{"formula": "Mo3Au", "sg": "Fm-3m", "xc": "LDA", "remark": "doubtful: the cell and its end members may not have kept one structure", "ΔE_mix vs. Im-3m Mo and Im-3m Au [meV/atom]": 393.8}